Calculations on BeCdZn$_{2}$Te$_{4}$ [Cm] with mBEEF (remark: doubtful: it includes the strain energy of another functional's geometry) yield a mixing enthalpy with respect to Cm BeZnTe$_{2}$ and Cm CdZnTe$_{2}$ of 26.23 meV atom⁻¹.